[LDA] AgAl3As2Se2 (space group P-4m2): hole mass (harmonic mean over directions) = 0.319 m_e